DFT results

Compound & Theory & Remark & Reaction energy (each species adsorbed separately) [eV] \\
\hline
the reaction MoOF* → MoO* + F* on Mo(321) & optB88-vdW//rev-vdW-DF2 & this method puts whole depositions too far uphill & -0.49 \\